{"compound": "TaNb₂CN₂", "space_group": "#187", "method": "DFT (PBEsol)", "density of states N(E) averaged over approximately E_F ± 0.2 eV [states/eV per atom]": 0.400, "Voigt–Reuss–Hill shear modulus [GPa]": 203.2, "Young's modulus (Voigt–Reuss–Hill average) [GPa]": 504.3, "elastic stiffness coefficient c11 [GPa]": 580.9, "elastic stiffness coefficient c12 [GPa]": 210.8, "elastic stiffness coefficient c13 [GPa]": 133.9}
{"compound": "hexagonal close-packed Zn", "system": "P = 5 GPa", "method": "DFT (LDA)", "density of states N(E) averaged over approximately E_F ± 0.2 eV [states/eV per atom]": 0.162, "average v_F [10⁵ m/s]": 14.72}